crystal & space group & system & method & remark & result \\
\hline
alpha-quartz SiO2 & P3221 & P on Si's site next to a vacancy of O, charge 0, spin 1/2, about C1 symmetry, nucleus: P with 3 O at 1.60 to 1.64 Å, part of the defect, 2.62 Å from the atom with the most spin & HSE06 & the isotropic part lacks core polarization & ³¹P HFC A$_{xx}$ (principal value of smallest magnitude) 1595 MHz; middle principal phosphorus-31 HFC value by magnitude 1659 MHz; ³¹P A-tensor principal component of greatest magnitude 1882 MHz \\
low-density a-InGaZnO$_{4}$ (ρ = 4.75 g/cm³) & - & O atom (bonded to 1 Ga and 2 Zn; 3.79 Å from the defect) at interstitial H (charge -1; as a hydroxyl; nearest metals Zn at 2.5 Å, In at 2.6 Å, Zn at 2.6 Å, In at 3.0 Å and Zn at 3.0 Å) & r2SCAN & such values missed their lab check; a learned potential made the glass; it may ionize in a larger cell; metals trap two of the electrons, and in HSE06 such forms are almost never as stable as charge +1; the sign means little, as η is near 1 & ¹⁷O quadrupole coupling C_Q (eQV_zz/h) -2.91 MHz; η$_{Q}$ 0.96 \\
bare TiN(100) surface & - & ordered monolayer of the thiol C8H18S (R-SH → RS* + ½ H2, R = octyl), Γ = 3.74 molecules nm⁻², 1/cell & r2SCAN+rVV10 on rev-vdW-DF2 geometries & not checked against measurements & grafting energy per molecule from the vapour onto the ungrafted surface (favourable when negative) -1.90 eV; work function of the bare surface 2.79 eV \\
bare W(110) & - & reaction HBpin → B(pin)* + H* (HBpin = pinacolborane), 1.13 nm² cell & r2SCAN+rVV10 & not checked against measurements & reaction energy from the separated reactants to the adsorbed products -2.46 eV \\
gaseous BFBr & - & name: bromofluoroboron & PBE0-D3(BJ)//ωB97X-D3(BJ) & - & IE_ad 7.80 eV \\
amorphous Si2N2O with 1.7 NH2, 3.4 OH and 3.4 NH per nm² & - & Si2H6 adsorbed, 1.18 nm² cell, gas at 10 Pa & transition-state theory on HSE06-D3(BJ)//r2SCAN+rVV10 & not checked against measurements; one patch of a glass that a learned potential made; the slab has a lower form & log10 of the equilibrium fractional coverage by the intact molecule at 250 °C, ignoring reactions -6.6 \\
B at the coincidence interface of Rh(111) with N-terminated WC-type TaN(0001) & - & one solute atom per 1.00 nm², matched at 16:13 surface cells, rotated by 13.9°, TaN strained by 1.5% and 1.5% & r2SCAN & this method missed its lab check; an idealized interface, with no sites tried inside the TaN; the host has moments that may be an artifact; the fracture surfaces are metastable & change in Griffith work of interfacial separation per solute atom (Rice-Wang, negative if embrittling), solute on the TaN fracture surface -0.97 eV; change in work of separation per unit area, solute on the TaN fracture surface -0.16 J m-2 \\
two-quintuple-layer α-In$_{2}$Se$_{3}$ slab with stacking sequence AbBcA-BaCcB and both tetrahedral sides turned away from the van der Waals gap & - & biaxial strain of -4%, stacking sequence read from the bottom up, capital letters denote anions & HSE06 on r2SCAN+rVV10 geometries & not checked against measurements; a layer's own planes slip at some shifts, so it may keep its form only by symmetry & difference in mean electrostatic potential at the atomic sites (upper layer minus lower) 11.2 mV \\
CH$_{3}$* → CH$_{2}$* + H* on CH$_{3}$-precovered Ir(111) (7.8 CH$_{3}$/nm²) & - & supercell area of 1.03 nm² & harmonic transition-state theory on r2SCAN+rVV10//rev-vdW-DF2 & the same calculation in rev-vdW-DF2 missed its lab check on clean surfaces' barriers & log10 k$_{f}$(200 °C) in s⁻¹ 11.8; log10 k$_{f}$(300 °C) in s⁻¹ 12.1; log10 k$_{f}$(400 °C) in s⁻¹ 12.3 \\
gas-phase dissociation HfCl3(OEt) → HfCl2(OEt) + Cl & - & - & PBE0-D3(BJ)//ωB97X-D3(BJ) & not checked against measurements & bond strength (BDE, 0 K) 5.24 eV \\
a-HfO$_{2}$ with a surface OH coverage of 6.7 per nm² & - & inhibitor layer of methanesulfonic acid (bound by MeSO3H + OH* → CH3SO3* + H2O), 1.19 nm² slab cell, inhibitor loading 0.8 molecules/nm² & r2SCAN+rVV10 & one patch of a glass that a learned potential made & van der Waals footprint of the molecules as a fraction of the surface area 0.19; diameter of the widest gap between adsorbed molecules 10.0 angstrom; mean z$_{top}$ of the molecules above the surface 3.1 angstrom \\
H-covered Ge(001)-2×1 & - & reaction GaCl3(g) + H* → GaCl2* + HCl(g) (exchange with a surface group; the two bonds swap partners) at a surface Ge atom, 2.56 nm² supercell & r2SCAN+rVV10 & not checked against measurements & reactant adsorption energy (negative if bound) -0.83 eV; ΔE$_{rxn}$ from the separated reactants to the separated products 0.02 eV; E(adsorbed products) − E(separated reactants), before desorption -0.40 eV; E$_{des}$ of the gaseous product 0.42 eV \\
reaction ZrClI(g) → ZrI(g) + Cl(g) & - & - & CCSD(T)//ωB97X-D3(BJ) & not checked against measurements; a ground state's spin is unsure & bond strength (BDE, 0 K) 5.42 eV \\
4H-SiC & P63mc & P on Si's site next to interstitial N, 4H polytype, charge +1, spin 1/2, on the quasi-cubic site of Si, about C1 symmetry, nucleus: C with 1 P at 1.79 Å and 3 Si at 1.88 to 1.95 Å, 2.7 Å from the atom with the most spin & PBEsol on HSE06 geometries & - & ¹³C isotropic hyperfine parameter a$_{iso}$ 18.8 MHz; dipolar ¹³C hyperfine coupling constant T (A∥ = a$_{iso}$ + 2T) 3.46 MHz; Voronoi spin population of the atom 0.033 electrons \\
amorphous In-Ga-Zn oxide (In:Ga:Zn = 1:3:6) & - & H atom (neighbours Ga at 1.69 Å (which has 3 O), Zn at 1.73 Å (2 O); nearest O at 2.72 and 2.74 Å) at an O vacancy holding one H (charge 0; as H on metal; the missing O was bonded to 1 Ga and 3 Zn; nearest metals Zn at 1.8 Å, Ga at 1.9 Å, Zn at 2.2 Å, Zn at 2.7 Å and Zn at 3.5 Å) & r2SCAN & a learned potential made the glass; it may ionize in a larger cell; this form is never the stable one in HSE06 & s-like net spin within the atom's PAW radius 0.016 electrons \\
amorphous In-Ga-Zn oxide (In:Ga:Zn = 4:2:3) & - & In atom (bonded to 4 O at 1.99 to 2.12 Å), defect-free, quenched sample 3 & r2SCAN & such values missed their lab check, which had only other elements; a learned potential made the glass & C_Q(¹¹⁵In) -281 MHz; η$_{Q}$ 0.66 \\
N substituting for O, with H added, near the a-HfO$_{2}$/a-InGaZn$_{4}$O$_{7}$ interface & - & a-InGaZn$_{4}$O$_{7}$ side of interface 1, d = 6.7 Å & HSE06 & one site in one model; the passivant doesn't stay bonded at the defect; its depth differs with its charge & M$_{tot}$ (spin) for charge state +2 0.00 μB \\
free-standing (100)-cut membrane of rutile-structured TiO$_{2}$ (P42/mnm) comprising 6 cationic layers & - & 3 × (NH in place of O) per 54 Å² on each face, 2×2 supercell & r2SCAN+rVV10 & not checked against measurements; sensitive to the arrangement of H & average Bader charge on the cations of cation plane 1, counting from the surface of higher vacuum energy 2.23 e; average Bader charge on the cations of cation plane 2, counting from the surface of higher vacuum energy 2.33 e; average Bader charge on the cations of cation plane 3, counting from the surface of higher vacuum energy 2.36 e; average Bader charge on the cations of cation plane 4, counting from the surface of higher vacuum energy 2.36 e; average Bader charge on the cations of cation plane 5, counting from the surface of higher vacuum energy 2.33 e; average Bader charge on the cations of cation plane 6, counting from the surface of higher vacuum energy 2.23 e \\
vapor-phase conversion of CrO$_{2}$Cl$_{2}$ and BH$_{3}$ into CrH(O)$_{2}$Cl and BH$_{2}$Cl by exchange of ligands & - & - & PW6B95-D3(BJ)//ωB97X-D3(BJ) & not checked against measurements; a species has a lower, rearranged form & enthalpy of reaction at 298 K -12.3 kJ mol⁻¹ \\
HfO$_{2}$ (polar orthorhombic Pca2₁) doped with Ba on 6.25% of the cation sublattice and charge-balanced by vacancies on 3.12% of O sites & - & (001) film, 0% biaxial strain, one Hf$_{30}$Ba$_{2}$O$_{62}$ SQS & LDA & not checked against measurements & lattice constant a 5.226 angstrom; b lattice parameter 4.973 angstrom; c-axis lattice constant 5.054 angstrom \\
gaseous SiCl2(py) & - & py: pyridine & PBE0-D3(BJ) & - & molecular dipole moment 8.06 D; HOMO level -6.12 eV; calculated HOMO–LUMO gap 3.69 eV; E$_{ZPE}$ 248.8 kJ mol⁻¹; S° at T = 298 K 400 J/(mol K); harmonic IR peak position of the most intense band 463 cm^-1 \\
gallium arsenide & F$\bar{4}$3m & Al substituting for Ga at the (111) coherent twin boundary, twinned by rotation, not reflection, net charge 0 & r2SCAN (VASP) & not checked against measurements & segregation energy at the site closest to the fault plane (negative = bound) -0.002 eV; segregation energy at the lowest-energy site near the fault (negative = bound) -0.009 eV \\
beta-silicon nitride & P6$_{3}$/m & Si$_\text{N}$–V$_\text{N}$ pair, on N bonded to 3 Si at 1.73 Å on average and N bonded to 3 Si at 1.74 Å on average, magnetization 1 μB per cell at charge +3 and 0 μB per cell at charge +2 & HISS & the pair isn't bound at some charges; this method missed its lab check & triple donor level (3+/2+) above E$_{v}$ 0.50 eV; triple donor level (3+/2+) below E$_{c}$ 6.12 eV \\
gas-phase dissociative electron attachment e⁻ + SnEtCl → SnCl + C2H5⁻ & - & - & PBE0-D3(BJ)//ωB97X-D3(BJ) & not checked against measurements & 0 K thermochemical limit for the reaction 2.48 eV \\